PET-OMAD-S (machine-learned potential) predicts that InNb (#221) has a mixing energy relative to Nb and In in the Im3̄m structure of 223.1 meV atom⁻¹.